## SrRhSn4(010) surface (space group Cmcm, No. 63)
r2SCAN meta-GGA results
remark: on (010), C nearest to Sn, O to Sn and Sr
r2SCAN energy of CO2 fragments coadsorbed on neighboring sites: 0.23 eV

## Ce2CuGa3 (space group P3m1)
r2SCAN meta-GGA results
average volume per atom: 21.9 Å³/atom